crystal  case  theory  remark  peak energy of the proposed reaction pathway with respect to the adsorbed reactant [eV]
surface step MoO(acac)* → MoO* + acac* on the Mo(321) surface  acac: acetylacetonate  rev-vdW-DF2  this method missed its lab check; the barrier may be far too high, as the path may not begin at the reactant's lowest pose; no saddle, as the path falls straight to the products  1.33